Crystal, Symmetry, Functional, Result
Bi2AlS2Br5, P-1, r2SCAN+D4, computed least direct gap 2.51 eV
LiNbO3-type MgTiO3, R3c, r2SCAN, shear modulus 89.7 GPa; Young's modulus 230 GPa